MoSi2-type Ti$_{2}$Pd, -0.75% strain applied along the [100] axis / LDA (remark: without LO-TO splitting) / highest zone-center phonon frequency: 325 cm⁻¹
HfRhNiCu in Pmmm, +1.6% biaxial strain in the (001) plane, other dimensions held / PET-OMat-S (machine-learned potential) / lowest optical phonon at the zone centre (negative if imaginary): 124.4 cm⁻¹